Simulation summary

## Ag3BSe3 (R-3c)
PBE results
E_form: 0.0 eV atom⁻¹

## TiSnSe4 (titanium tin selenide) (P-3m1)
SCAN results
remark: doubtful: it includes the strain energy of another functional's geometry
E_form: -0.8 eV atom⁻¹

## Ge2O6Sn (C222)
PW91 results
remark: doubtful: it includes the strain energy of another functional's geometry
E_form: -1.4 eV atom⁻¹

## Ga7P4Sb3 (Cm), Cm ordered phase, 52% dissimilar pairs
SCAN results
remark: doubtful: it includes the strain energy of another functional's geometry
E_form: -0.3 eV atom⁻¹